Calculated properties

crystal & space group & system & functional & result \\
\hline
rhombohedral NbZrC$_{2}$ & R$\bar{3}$m & oxygen dissolved at low concentration & r2SCAN & ΔH$_{sol}$(O on C site) -3.88 eV; solution energy of O on the C site at saturation 0.77 eV; volume change per O atom substituting for C 0.6 Å³ \\
orthorhombic La$_{2}$Sr$_{2}$O$_{5}$ & Cmce & - & DD-r2SCANH with spin-orbit coupling & calculated band gap 5.87 eV \\
Rb2Ga2Sb2O7 & P-3m1 & - & r2SCAN & average volume per atom 19.1 Å3/atom \\
BaPt2SnSb & P21/m & - & r2SCAN & magnetic moment per atom 0.00 μB per atom \\